{"formula": "Pb4CdSTe4", "sg": "R3m, No. 160", "case": "(11-20) facet, film thickness 8.8 Å", "xc": "r2SCAN meta-GGA", "valence band maximum below the vacuum level [eV]": 5.0}
{"formula": "Cd2HgSTe2", "sg": "Imm2, No. 44", "case": "(010) facet, film thickness 4.5 Å", "xc": "r2SCAN+rVV10", "valence band maximum below the vacuum level [eV]": 5.5}
{"formula": "Ga2Al2P3As", "sg": "Cm, No. 8", "case": "(010) facet, film thickness 3.9 Å", "xc": "GGA-PBEsol", "valence band maximum below the vacuum level [eV]": 5.7}
{"formula": "AgCuI2", "sg": "P21/m, No. 11", "case": "2D form, 1 ML", "xc": "revPBE+D3(BJ)", "valence band maximum below the vacuum level [eV]": 4.8}